DFT results

We ran GGA-PBEsol on the band of the bend of OH bonded to Hf and Si (mixed with the Si-O stretch of O bonded to Hf and Si; the higher in wavenumber of 2 such; one mode per cell) at the reacting site after the step (O)2HfCl2* + H2O → (O)2HfCl(OH)* + HCl (earlier: HfCl4 binds at O-H and loses Cl as HCl, then the grafted group loses Cl as HCl to another O-H) on a-SiO2 (4.1 OH/nm²) (supercell cross-section 1.5 nm²) (remark: not checked against measurements; one small patch, and a learned potential made the glass; the product may have lower forms; rough, from few k-points) and found that its per-cell infrared absorption intensity summed over x and y in the surface plane is 600 km/mol. When the band of the bend of NH bonded to two Si (mixed with the antisymmetric Si-N stretch of NH bonded to two Si; the 2nd highest in wavenumber of 3 such; one mode per cell) at the reacting site before the step N-HfCl3* + NH3 → N-HfCl2(NH2)* + HCl (earlier: HfCl4 binds at N-H and loses Cl as HCl) on β-Si3N4(0001) functionalized with NH2 at 6.0/nm² and NH at 6.0/nm² (supercell cross-section 1.5 nm²) is calculated with r2SCAN+rVV10 (remark: not checked against measurements), the IR intensity per cell with the field normal to the surface is 4.5 km/mol. When the band of the rock of CH3 bonded to C (the 2nd highest in wavenumber of 5 such; 2 modes per cell) at the reacting site after the step SiH3(NiPr2) → SiH3* + NiPr2* on bare Ru(0001) (1.0 nm² cell) is calculated with r2SCAN+rVV10 (remark: not checked against measurements; the product may have lower forms), the IR intensity per cell with the field normal to the surface is 3.1 km/mol. We ran GGA-PBEsol on the band of the bend of CH bonded to two C and two Mo (mixed with the C-C stretch of CH bonded to two C and Mo; C-C stretch of CH bonded to two C and two Mo; the 2nd highest in wavenumber of 7 such; one mode per cell) at the reacting site after the step RuCp2 → Ru(C5H5)* + C5H5* on bare Mo(110) (1.1 nm² cell) (remark: not checked against measurements; the product may have lower forms) and found that its IR intensity per cell with the field normal to the surface is 0.0 km/mol. When the band of the Ti-O stretch of O bonded to Hf and two Ti (mixed with the symmetric Hf-O stretch of O bonded to Hf and two Ti; one mode per cell) at the reacting site after the step HfCl4 → HfCl3* + Cl* on bare anatase TiO2(101) surface (supercell cross-section 1.2 nm²) is calculated with rev-vdW-DF2 (remark: not checked against measurements; the product may have lower forms), the IR intensity per cell with the field normal to the surface is 130 km/mol. We ran GGA-PBEsol on the band of the Si-N stretch of NH2 bonded to Si (4 modes per cell) at the reacting site before the step N-H* + MoO2Cl2 → N-MoO2Cl* + HCl on fully passivated Si(100)-2×1 with one NH2 on each dimer atom along one side of the row and one H on each along the other (supercell cross-section 1.2 nm²) (remark: not checked against measurements) and found that its IR intensity per cell with the field normal to the surface is 41 km/mol. When the band of the symmetric C-H stretch of CH3 bonded to In (2 modes per cell) at the reacting site after the step O-H* + InMe3 → O-InMe2* + CH4 on hydroxylated monoclinic HfO2(-111) with terminal and bridging OH densities of 2.3 and 2.3 nm⁻² respectively (supercell cross-section 1.3 nm²) is calculated with GGA-PBEsol (remark: not checked against measurements; another conformer than in r2SCAN+rVV10; noisy force constants; the product may have lower forms; rough, from few k-points), the per-cell infrared absorption intensity summed over x and y in the surface plane is 8.7 km/mol. We ran GGA-PBEsol on the band of the Ga-O stretch of O bonded to Ga and Si (mixed with the symmetric Si-C stretch of CH3 bonded to Si; Si-O stretch of O bonded to Ga and Si; one mode per cell) at the reacting site before the step O-H* + O-SiMe2(NMe2)* → (O)2SiMe2* + HNMe2 (earlier: SiMe2(NMe2)2 binds at O-H and loses NMe2 as HNMe2) on a-InGaZnO4 (6.9 OH/nm²) (supercell cross-section 1.2 nm²) (remark: not checked against measurements; one small patch, and a learned potential made the glass) and found that its IR intensity per cell with the field normal to the surface is 0.1 km/mol. When the band of the antisymmetric Si-C stretch of CH3 bonded to Si (mixed with the rock of CH3 bonded to Si; 2 modes per cell) at the reacting site before the step SiMe3* → SiMe2* + Me* (earlier: SiMe3(NMe2) dissociates at its bond to NMe2) on bare Ir(111) (1.0 nm² cell) is calculated with r2SCAN+rVV10 (remark: not checked against measurements), the IR intensity per cell with the field normal to the surface is 0.2 km/mol. When the band of the bend of CH bonded to two C and Ru (the 2nd highest in wavenumber of 6 such; one mode per cell) at the reacting site after the step RuCp2 → Ru(C5H5)* + C5H5* on clean Cu(111) surface (supercell cross-section 0.9 nm²) is calculated with r2SCAN+rVV10 (remark: not checked against measurements; the product may have lower forms), the IR intensity per cell with the field normal to the surface is 0.0 km/mol. We ran GGA-PBEsol on the band of the antisymmetric deformation of CH3 bonded to N (3 modes per cell) at the reacting site after the step SiMe3(NMe2) → SiMe3* + NMe2* on bare GaAs(110) (1.4 nm² cell) (remark: not checked against measurements; the product may have lower forms; rough, from few k-points) and found that its per-cell infrared absorption intensity summed over x and y in the surface plane is 68 km/mol. We ran rev-vdW-DF2 on the band of the umbrella of CH3 bonded to Si (3 modes per cell) at the reacting site after the step O-H* + SiMe3(NMe2) → O-SiMe3* + HNMe2 on hydroxylated (001) surface of monoclinic ZrO2 with 7.5 bridging OH groups per nm² (supercell cross-section 1.1 nm²) (remark: not checked against measurements; the product may have lower forms) and found that its IR intensity per cell with the field normal to the surface is 16 km/mol. We ran GGA-PBEsol on the band of the O-H stretch of hydrogen-bonded OH bonded to two Al and Ti (the higher in wavenumber of 2 such; one mode per cell) at the reacting site after the step O-SiMe3* + TiCl4 → O-TiCl3* + SiMe3Cl (earlier: SiMe3(NMe2) binds at O-H and loses NMe2 as HNMe2) on hydroxylated α-Al2O3(0001), with 15.3 bridging OH per nm² (1.4 nm² cell) (remark: not checked against measurements; the product may have lower forms) and found that its IR intensity per cell with the field normal to the surface is 4.0 km/mol.